Simulation summary

formula, theory, result
P63mc CuI(0001)A on P63/mmc MoSe2(0001), r²SCAN+rVV10, separation work 0.295 J/m2; shortest film–substrate distance 2.49 Å; interfacial dipole shift 0.649 eV
F-43m AlSb(110) on Cc Ga2S3(010), r²SCAN+rVV10 with HSE06 band edges, VBO (AlSb − Ga2S3) 0.423 eV; CBO (AlSb − Ga2S3) -1.00 eV
"monoclinic bismuth vanadate (11-1) on top of silicon(111), coincidence cell 2", r²SCAN+rVV10, shortest film–substrate distance 1.66 Å
PbTi3O7(001) on top of hafnium silicate (100), r²SCAN+rVV10, separation work 0.743 J/m2; shortest film–substrate distance 2.03 Å; interfacial dipole shift -1.65 eV